DFT results

Crystal & Space group & Theory & Remark & Formation energy [eV/atom] \\
\hline
Ni$_{3}$Ag$_{3}$Sn$_{2}$ & No. 25 & DFT (PBE) & doubtful: it includes the strain energy of another functional's geometry & 0.09 \\
PbSi$_{2}$CGe$_{2}$ & No. 156 & PW91 & doubtful: it includes the strain energy of another functional's geometry & 0.29 \\
cubic perovskite CsZnF$_{3}$ & - & DFT-LDA & - & -2.73 \\
Cu7Zn & P2/m & DFT (PBE) & - & -0.02 \\
Sc2In2AlN5 & Imm2 & DFT-LDA & - & -1.18 \\
InCu7O4 & C2/m & DFT (PBE) & doubtful & -0.39 \\
LiVSe2 & R-3m & optB86b-vdW & doubtful: it includes the strain energy of another functional's geometry & -0.90 \\
TiSiO$_{4}$ & No. 65 & DFT-LDA & doubtful: it includes the strain energy of another functional's geometry & -3.22 \\
Sn$_{2}$PbSi & No. 160 & DFT-LDA & - & 0.21 \\
GeSi3C6 & Cm & PBEsol+D3 & doubtful: it includes the strain energy of another functional's geometry & 0.50 \\
SnMgO$_{2}$ & No. 99 & rev-vdW-DF2 & - & -1.93 \\
ordered Ta$_{0.5}$Nb$_{0.5}$Co$_{3}$ & No. 187 & WC & doubtful: it includes the strain energy of another functional's geometry & -0.23 \\
TiSiC2 & P3m1 & DFT (PBE) & - & -0.14 \\
NaLaSeTe & No. 160 & WC & doubtful: it includes the strain energy of another functional's geometry & -1.54 \\
ZrNb$_{3}$Si$_{4}$ & No. 25 & PET-MAD-S 1.6 (machine-learned potential) & - & -0.40 \\
ordered Hf$_{0.5}$Ti$_{0.5}$N & No. 187 & rSCAN & doubtful: it includes the strain energy of another functional's geometry & -1.89 \\